First-principles data

According to rev-vdW-DF2, a 3-atom Rh cluster adsorbed on Si(111) whose top Si atoms each carry one CH₃ (lowest form found, unreacted with the surface) (remark: the same calculation in r2SCAN+rVV10 missed its lab check; may include a change of the surface itself) has an energy per atom relative to the bulk metal of 3.28 eV and an energy released per atom on forming the adsorbed cluster from free gas-phase atoms (positive if exothermic) of 2.83 eV.